First-principles data

Calculations on I bound to the Ti vacancy in cubic titanium(III) nitride in Fm-3m, cubic (I with 6 N and 4 Ti neighbors) with r²SCAN yield an I LVM energy (lowest of 3 modes, fixed host) of 22 meV, a ħω_2 of I in the frozen host (ω_1 ≤ ω_2 ≤ ω_3) of 22 meV and a vibrational quantum hν of I in a rigid host (stiffest of three modes) of 29 meV.
With B2GP-PLYP-D3(BJ)//ωB97X-D3(BJ), we obtain for the gas-phase dissociative ionization e⁻ + Ru(PhEt)(chd) → Ru(PhEt)⁺ + chd + 2 e⁻ (PhEt: ethylbenzene, chd: 1,3-cyclohexadiene) (remark: not checked against measurements) a minimum energy thermochemically required for the reaction at 0 K of 10.27 eV.
Calculations on the gas-phase DEA reaction CFBr2 + e⁻ → CBr2⁻ + F with ωB97M-V//ωB97X-D3(BJ) (remark: not checked against measurements) yield a minimum energy thermochemically required for the reaction at 0 K of 2.36 eV.
Calculations on a Si dangling bond (backed by two Si and one O) near the interface of HfO2/SiO2 on Si(001) (0.5 Å into the Si from interface 4, the lower (001) face of Si against SiO2, total charge +1, reaction: Si-H → bare Si + H in a nearby bond) with r2SCAN + harmonic transition-state theory (remark: one path at one site in one model; only H's modes are counted; no tunnelling; the same calculation in HSE06 missed its lab check) yield a KIE (k_H/k_D) of the reverse reaction at 125 °C of 1.6 and a KIE (k_H/k_D) of the reverse reaction at 400 °C of 1.5.
Calculations on *CHC + *O → *C2 + *OH on Mo(111) with r2SCAN+rVV10//rev-vdW-DF2 (remark: not checked against measurements) yield a reaction energy with each species adsorbed separately of 0.27 eV.
Calculations on an O atom (bonded to 4 Zn; 3.21 Å from the defect) at an O vacancy (charge +2; the missing O was bonded to 4 Zn; nearest metals Zn at 2.4 Å, Zn at 2.5 Å, Zn at 2.5 Å, Zn at 2.7 Å and Zn at 3.6 Å) in non-crystalline Ga-Zn oxide of metal composition Ga:Zn = 1:5 with HSE06 on r2SCAN geometries (remark: such values missed their lab check; a learned potential made the glass) yield a ¹⁷O QCC (C_Q) of -2.56 MHz.
Calculations on the reaction O-H* + HfCp2Cl2 → O-Hf(C5H5)Cl2* + CpH (HfCp2Cl2 = dichlorobis(cyclopentadienyl)hafnium) on hydroxylated monoclinic ZrO2(-111), with 4.5 bridging OH per nm² (1.33 nm² cell) with HSE06-D3(BJ)//r2SCAN+rVV10 (remark: not checked against measurements; other bonds change too) yield a reaction energy including product desorption, relative to the separated reactants of -2.09 eV.
Calculations on an isolated [110] wire in vacuum, 0.64 nm in diameter, of cubic platinum in Fm-3m, cubic (6-atom repeat unit) with PBEsol yield an average bond length change upon relaxation from the ideal cut of -1.9 % and a greatest width of the nanowire between atomic centres of 5.4 angstrom.
Calculations on the reaction OH* + BuSH → SBu* + H2O (BuSH = butanethiol) on amorphous HfO2 with 6.7 OH per nm² (1.19 nm² cell, gas at 10 Pa) with transition-state theory on optB88-vdW//r2SCAN+rVV10 (remark: r2SCAN+rVV10 missed its lab check on sticking probabilities; a lower path may exist; one patch of a glass that a learned potential made; the product can fall back, so it assumes a further step that takes 1 s; with estimated vibrations) yield a log10(r_net / s⁻¹) per site at 150 °C, competing reactions neglected of -7.2, a log10(r_net / s⁻¹) per site at 250 °C, competing reactions neglected of -5.5, a log10(r_net / s⁻¹) per site at 350 °C, competing reactions neglected of -4.2 and a log10(r_net / s⁻¹) per site at 450 °C, competing reactions neglected of -3.3.
Calculations on an O atom (bonded to 1 In and 2 Ga; 3.42 Å from the defect) at an O vacancy (charge 0; the missing O was bonded to 1 In and 2 Ga; nearest metals Ga at 2.0 Å, In at 2.1 Å, Ga at 2.3 Å, In at 2.4 Å and In at 3.2 Å) in non-crystalline In-Ga oxide of metal composition In:Ga = 2:1 with r²SCAN (remark: such values missed their lab check; a learned potential made the glass) yield a ¹⁷O QCC (C_Q) of -2.56 MHz and an asymmetry η_Q of the quadrupole coupling tensor of 0.31.
Calculations on the reactant complex of the gas-phase reaction Si(CH3)2(N(CH3)2)2 + Si(OH)(NH2)3 → Si(CH3)2(N(CH3)2)(OSi(NH2)3) + HN(CH3)2 (singlet; second reactant: a molecular model of a silanol on nitride; surface modeled: silicon nitride) with PW6B95-D3(BJ)//ωB97X-D3(BJ) (remark: not checked against measurements) yield a ΔH_298 with respect to the isolated reactants of -31.9 kJ/mol.
Calculations on one fluorine atom introduced into the amorphous TiSi structure (in one cell, at the highest saddle of the easiest endless path, with nearby atoms Ti 2.10, Ti 2.12, Ti 2.19, Si 2.28 Å away, without zero-point energy) with PBEsol on rescaled r2SCAN geometries (remark: not checked against measurements; a most stable site has a host atom moved to another place, and a lower one may have been missed; for H in metallic glasses such barriers are mostly above the measured ones; a learned potential made the glass) yield an activation energy of the diffusion coefficient of 1.84 eV.
Calculations on cadmium at the silicon position in zinc-blende SiGe (ordered compound, not a random alloy, M_tot(q = -1) = 1 μB, M_tot(q = -2) = 0 μB) with DD-r2SCAN (remark: such values missed their lab check) yield a Franck–Condon relaxation energy in charge state -1 after a vertical transition from charge state -2 of 0.08 eV, an electron–phonon coupling strength (Huang–Rhys factor) in charge state -1, from the geometry of charge state -2 of 4.3, an effective vibrational energy ħΩ of the charge -1 state along the -1/-2 configuration coordinate of 18 meV, a Franck–Condon relaxation energy in charge state -2 after a vertical transition from charge state -1 of 0.13 eV, an electron–phonon coupling strength (Huang–Rhys factor) in charge state -2, from the geometry of charge state -1 of 6.4 and an effective vibrational energy ħΩ of the charge -2 state along the -1/-2 configuration coordinate of 21 meV.
With rev-vdW-DF2, we obtain for the reaction RuO3* → RuO2* + O* on Ru(10-11) (remark: this method puts whole depositions too far uphill) a reaction energy with each species adsorbed separately of -1.32 eV.
With scalar-relativistic LDA, we obtain for an isolated neutral Cr–Ir atom pair (lowest electronic state found, classical scattering, repulsive part of the potential, vs. center-of-mass energy) (remark: not checked against measurements) a momentum transfer cross-section σ_mt at a collision energy of 100 eV of 3.93 Å², a momentum transfer cross-section σ_mt at a collision energy of 300 eV of 2.64 Å², a momentum transfer cross-section σ_mt at a collision energy of 1000 eV of 1.54 Å² and a momentum transfer cross-section σ_mt at a collision energy of 3000 eV of 0.850 Å².
Calculations on 4H-SiC (P63mc) with Sb on 2.78% of the C sites (1.3×10²¹ cm⁻³) (periodic array of neutral dopants, site beside 4 Si (hexagonal), at the undoped r2SCAN lattice, site symmetry 3m, no spin-orbit coupling) with LAK on r2SCAN geometries (remark: not checked against measurements; another form is close in energy, and other methods may prefer it) yield a doping-induced energy shift of the bottom level of the split CB edge manifold of -0.318 eV, a spectral weight carried by the lowest level arising from the conduction-band-edge splitting of 68 %, a conduction band edge shift ΔE_c on doping (second-lowest split level) of -0.041 eV and an unfolded spectral weight of the second-lowest component of the split conduction band minimum of 22 %.
With B3LYP-D4/C-PCM with no outer waters, we obtain for the aqueous species Bi(C2H3N3)(H2O)7³⁺ (square antiprismatic, singlet, ligand bound by 1 ring N, protonated at ring N; ligand, in any protonation state: 1,2,4-triazole) a largest harmonic vibrational wave number ν̃ of 3825 cm-1.
Calculations on Ga at the coincidence interface of Cu(111) with Ru(0001) (one solute atom per 0.72 nm², matched at 13:12 surface cells, rotated by 16.1°, Ru strained by -2.7% and -2.7%) with PBEsol (remark: the same calculation in r2SCAN missed its lab check; an idealized interface, with no sites tried inside the Ru; the conductor would break within itself first) yield a solute-induced change in the work of separation per solute atom in the Rice-Wang model, solute on the Ru side after fracture (negative = embrittling) of 0.14 eV.
With r2SCAN-D4/SMD//B3LYP-D4, we obtain for the aqueous cleavage of the Sn-O bond of Sn(OH)3-OGa(OH)2(H2O) (a cluster model of an oxide of In, Ga, Zn or Sn, such as IGZO or ITO) by H2O2 (keeping its O-O bond) (3 extra explicit H2O, [etchant] = 1 M, incoming ligand coordinates to the metal first) (remark: this method missed its lab check; includes the metal's uptake of water; the metal may hold too few waters; forms with a further bridge, which can be much lower, were left out) a ΔG(separated reactants → reactant complex) at 25 °C of -73.8 kJ/mol, a G_rel of the 1st TS (forming Sn–O bond, 25 °C, zero at separated reactants) of -24.4 kJ/mol, a Gibbs free energy of the first intermediate (bond intact, new non-water ligand on the metal) relative to the separated reactants at 25 °C of -39.7 kJ/mol, a Gibbs free energy change from the isolated reactants to the second transition state (involving 2 H transfers) at 25 °C of -41.1 kJ/mol, a Gibbs free energy of the second intermediate (bond intact, new non-water ligand on the metal) relative to the separated reactants at 25 °C of -79.9 kJ/mol and a Gibbs energy ΔG of transition state 3 (involving 2 hydrogen transfers) at 25 °C referenced to the reactants at infinite separation of -39.3 kJ/mol.
With r2SCAN+rVV10, we obtain for the reaction H2O(g) → O(surface) + H2(g) on initially clean Rh(100) after adsorption of 7.0 O atoms per nm² (simulation cell with a 1.15 nm² cross-section parallel to the surface) (remark: this method missed its lab check; its electronic state is in doubt) an average reaction energy from zero to this coverage of 0.33 eV.
Calculations on an O atom (bonded to 2 In and 1 Ga; to 3 In and 1 Ga without the defect; 3.04 Å from the defect) at an O vacancy (charge 0; the missing O was bonded to 2 In, 1 Ga and 1 Zn; nearest metals Ga at 2.0 Å, Zn at 2.5 Å, In at 2.6 Å, In at 2.9 Å and Zn at 3.3 Å) in amorphous InGaZnO4 with a low mass density of 4.75 g cm⁻³ with r²SCAN (remark: such values missed their lab check; a learned potential made the glass) yield a ¹⁷O QCC (C_Q) of 5.40 MHz and an asymmetry η_Q of the quadrupole coupling tensor of 0.30.
Calculations on one impact of a neutral 25 eV Ar atom on Si(100)-(2×1), with one Cl on each dimer atom (incident along the normal, on a line that passes 1.91 Å from Si 1.2 Å below the top and 0.14 Å from Si 2.5 Å below the top, slab at 0 K, depths below the host's highest atom, negative above it) with r2SCAN molecular dynamics (remark: one trajectory, not a mean) yield a rise in potential energy 557.2 fs into the simulation of 11.28 eV.
Calculations on antipolar orthorhombic Pbca ZrO2 with a titanium cation fraction of 6.25% (in-plane cell vectors of the polar phase's (001) plane scaled by -2% biaxial strain, own orientation of lowest energy, one special quasi-random Zr30Ti2O64 cell) with r²SCAN (remark: not checked against measurements) yield a calculated VBM–CBM gap (counting any defect levels) of 3.35 eV.
Calculations on the gas-phase dissociative electron attachment e⁻ + Sn(NEtMe) → Sn⁻ + NEtMe with CCSD(T)//ωB97X-D3(BJ) (remark: not checked against measurements) yield a minimum energy thermochemically required for the reaction at 0 K of 1.32 eV.